{"compound": "AgNa3Li4S4", "space_group": "P-43m", "method": "GGA-PBE", "static dielectric constant": 10}